Calculated properties

Within r²SCAN, a N-on-O substitution (3-fold site) in Rb2Al2As2O7 (Imm2, orthorhombic) (7.14% N-doped) is found to have a computed maximum bandgap in the neighbourhood of the Fermi energy of 2.175 eV and a computed E_LUMO − E_HOMO of 1.587 eV.

ilmenite-type ZnSiO3 was studied in HSE, where its computed maximum bandgap in the neighbourhood of the Fermi energy equals 5.588 eV and its computed E_LUMO − E_HOMO equals 5.588 eV.

Within GGA-PBEsol, ZrTi3O8 (Pm, monoclinic) is found to have a computed maximum bandgap in the neighbourhood of the Fermi energy of 2.920 eV and a computed E_LUMO − E_HOMO of 2.920 eV.

Within HSE06@PBE, a neutral vacant S site (site 1 of 2) in Zn2SSe (P3m1, trigonal) (calculated in a cell of 32 atoms) is found to have a computed maximum bandgap in the neighbourhood of the Fermi energy of 2.284 eV and a computed E_LUMO − E_HOMO of 2.284 eV.

Within GGA-PBEsol, alpha-CsCl is found to have a computed maximum bandgap in the neighbourhood of the Fermi energy of 5.217 eV and a computed E_LUMO − E_HOMO of 5.217 eV. Experiment gives it a band gap of 8.3 eV (CsCl type, mostly low-temperature values).

Within LDA, a neutral Sr vacancy (site 2 of 2) in Sr4MgZnN4 (Cmmm) (30-atom cell) (remark: doubtful: the moment doesn't fit the electron count, so bands are partly filled on this k-mesh) is found to have a computed maximum bandgap in the neighbourhood of the Fermi energy of 0.255 eV and a computed E_LUMO − E_HOMO of 0.000 eV.

Within LDA, monoclinic Ag2CO3 is found to have a computed maximum bandgap in the neighbourhood of the Fermi energy of 0.419 eV and a computed E_LUMO − E_HOMO of 0.419 eV. Experiment gives it a band gap of 2.5 eV (monoclinic).

Within r²SCAN+D4, neutral Cd on the Zn site (site 3 of 4) in Cd2Zn2S3Se (P3m1, trigonal) (calculated in a cell of 48 atoms) is found to have a computed maximum bandgap in the neighbourhood of the Fermi energy of 1.373 eV and a computed E_LUMO − E_HOMO of 1.373 eV.